Computed values

PBE run on CrBr2Cl, sheet (remark: doubtful: it includes the strain energy of another functional's geometry) finished: energy of mixing from CrCl3 and CrBr3 as such sheets = 2.419 meV/atom